First-principles data

Formula & Symmetry & Case & Method & Remark & Result \\
\hline
cubic Ta$_{7}$Ni & Im$\bar{3}$m, No. 229 & - & MGGAC & - & mean density of states in a window of roughly ±0.2 eV centred on E$_{F}$ 1.029 states/eV per atom \\
tetragonal ZrRu$_{5}$Si$_{4}$ & P4/mmm, No. 123 & - & mBEEF & - & mean density of states in a window of roughly ±0.2 eV centred on E$_{F}$ 0.354 states/eV per atom \\
orthorhombic SrPdSn$_{2}$ & Cmcm, No. 63 & - & r²SCAN & - & mean density of states in a window of roughly ±0.2 eV centred on E$_{F}$ 0.403 states/eV per atom \\
Pb3HgTe4 & P4/mmm & - & DFT-LDA & doubtful: the average over energy may be far from the value at the Fermi level itself, and can even change the other way & mean density of states in a window of roughly ±0.2 eV centred on E$_{F}$ 0.348 states/eV per atom \\
rhombohedral AuVTe$_{2}$ & R$\bar{3}$m, No. 166 & at 15 GPa & WC & - & mean density of states in a window of roughly ±0.2 eV centred on E$_{F}$ 0.420 states/eV per atom \\
hexagonal Mo$_{3}$Ir$_{2}$Ni & P$\bar{6}$m2, No. 187 & - & GGA-PBEsol & - & mean density of states in a window of roughly ±0.2 eV centred on E$_{F}$ 0.884 states/eV per atom; Hill-averaged shear modulus G$_{H}$ 119.8 GPa; modulus of elasticity (Hill average) 317.4 GPa; elastic modulus C$_{11}$ 442.6 GPa; elastic modulus C$_{12}$ 270.8 GPa; elastic modulus C$_{13}$ 190.5 GPa \\
Pt4Ag3Sn & I4/mmm & +2.4% biaxial strain in the (110) plane & r²SCAN+rVV10 & doubtful: the k-mesh, or the interpolation on it, may be too coarse & mean density of states in a window of roughly ±0.2 eV centred on E$_{F}$ 0.351 states/eV per atom \\
cubic Laves phase YCo$_{2}$ & - & biaxial ε$_{∥}$ = -1.6%, (111) plane & PBEsol+SOC & - & mean density of states in a window of roughly ±0.2 eV centred on E$_{F}$ 1.333 states/eV per atom; maximum local spin moment 0.912 Bohr magnetons; max. abs. orbital moment on a single atom 0.071 Bohr magnetons \\
CrNi6Sn & P4/mmm & -1% uniaxial strain along [001] & DFT-LDA & - & mean density of states in a window of roughly ±0.2 eV centred on E$_{F}$ 0.948 states/eV per atom; near-E$_{F}$ spin polarization 62.01 %; maximum local spin moment 1.442 Bohr magnetons \\
double perovskite Ba$_{2}$CdReO$_{6}$ & - & - & GGA-PBEsol & - & mean density of states in a window of roughly ±0.2 eV centred on E$_{F}$ 0.501 states/eV per atom; near-E$_{F}$ spin polarization 78.08 %; Hill-averaged shear modulus G$_{H}$ 53.66 GPa; modulus of elasticity (Hill average) 142.1 GPa; elastic modulus C$_{11}$ 217.5 GPa; elastic modulus C$_{12}$ 92.95 GPa \\
tetragonal Sr$_{3}$Zn & P4/mmm, No. 123 & biaxial ε$_{∥}$ = +1%, (001) plane & r²SCAN & - & mean density of states in a window of roughly ±0.2 eV centred on E$_{F}$ 0.953 states/eV per atom; average v$_{F}$ 3.494 10⁵ m/s; E$_{strained}$ − E$_{unstrained}$ 0.750 meV atom⁻¹; direction-averaged in-plane stress σ$_{ip}$ (positive for tension) 0.284 GPa \\
WP2 & C2/m & +1.12% shear strain between [010] and [100] & HSE & - & mean density of states in a window of roughly ±0.2 eV centred on E$_{F}$ 0.178 states/eV per atom \\
tetragonal NiAl$_{4}$ & I4/m, No. 87 & biaxial ε$_{∥}$ = +1.2%, (001) plane & DFT-LDA & - & mean density of states in a window of roughly ±0.2 eV centred on E$_{F}$ 0.419 states/eV per atom \\
orthorhombic Mo$_{4}$Cu$_{3}$ & Fmmm, No. 69 & uniaxial strain ε = +3.6% along [001] & DFT-LDA & - & mean density of states in a window of roughly ±0.2 eV centred on E$_{F}$ 0.637 states/eV per atom \\
YRu2Cd3 & P6/mmm & at 5 GPa & DFT-LDA & - & mean density of states in a window of roughly ±0.2 eV centred on E$_{F}$ 0.981 states/eV per atom \\
tetragonal W$_{5}$RuNi$_{2}$ & P$\bar{4}$m2, No. 115 & - & HSE & - & mean density of states in a window of roughly ±0.2 eV centred on E$_{F}$ 0.539 states/eV per atom \\
cubic Nb$_{6}$GaBi & Pm$\bar{3}$, No. 200 & - & DFT-LDA & doubtful: the average over energy may be far from the value at the Fermi level itself, and can even change the other way & mean density of states in a window of roughly ±0.2 eV centred on E$_{F}$ 1.424 states/eV per atom \\
cubic Cu$_{3}$SbS$_{4}$ & P$\bar{4}$3m, No. 215 & (110) biaxial strain, ε$_{∥}$ = -3%, ε$_{⊥}$ = 0 & GGA-PBEsol & - & mean density of states in a window of roughly ±0.2 eV centred on E$_{F}$ 0.557 states/eV per atom; E$_{strained}$ − E$_{unstrained}$ 7.805 meV atom⁻¹; direction-averaged in-plane stress σ$_{ip}$ (positive for tension) -2.196 GPa \\
cubic ZrRuMnAl & F$\bar{4}$3m, No. 216 & - & r²SCAN+SOC & - & mean density of states in a window of roughly ±0.2 eV centred on E$_{F}$ 0.738 states/eV per atom; maximum local spin moment 3.570 Bohr magnetons; max. abs. orbital moment on a single atom 0.014 Bohr magnetons \\
tetragonal SrMnZnAs & P4/nmm, No. 129 & - & r²SCAN & - & mean density of states in a window of roughly ±0.2 eV centred on E$_{F}$ 0.493 states/eV per atom; near-E$_{F}$ spin polarization -20.25 %; maximum local spin moment 2.340 Bohr magnetons \\
monoclinic ordered Zr$_{0.5}$Ti$_{0.5}$Se$_{2}$ & P2/m, No. 10 & - & rev-vdW-DF2 & - & mean density of states in a window of roughly ±0.2 eV centred on E$_{F}$ 0.227 states/eV per atom \\
orthorhombic Ni$_{4}$TiSi$_{3}$ & Cmm2, No. 35 & - & GGA-PBEsol & - & mean density of states in a window of roughly ±0.2 eV centred on E$_{F}$ 0.398 states/eV per atom; Hill-averaged shear modulus G$_{H}$ 58.38 GPa; modulus of elasticity (Hill average) 158.6 GPa; VRH Poisson's ratio 0.358; longitudinal sound velocity v$_{l}$ (polycrystalline) 6.349 km/s; transverse sound velocity v$_{t}$ of the polycrystalline aggregate 2.985 km/s \\
trigonal Nb$_{2}$Co$_{4}$Si$_{3}$ & P$\bar{3}$m1, No. 164 & with the lattice vectors of Nb$_{2}$Co$_{4}$Al$_{3}$ & r²SCAN & - & mean density of states in a window of roughly ±0.2 eV centred on E$_{F}$ 0.411 states/eV per atom; near-E$_{F}$ spin polarization -8.29 %; maximum local spin moment 1.401 Bohr magnetons \\
orthorhombic TiWPt$_{2}$Al$_{4}$ & Pmm2, No. 25 & biaxial ε$_{∥}$ = -2%, (001) plane & HSE & - & mean density of states in a window of roughly ±0.2 eV centred on E$_{F}$ 0.289 states/eV per atom \\